rVV10 gives Al<sub>2</sub>IrTi(100) (I-4m2) (11.7 Å film) a near-Fermi-level density of states (DOS, window half-width ≈ 0.2 eV) of 0.527 states/eV per atom.

LDA predicts that Co<sub>2</sub>HfB<sub>2</sub> (I4/mmm) has a near-Fermi-level density of states (DOS, window half-width ≈ 0.4 eV) of 0.465 states/eV per atom.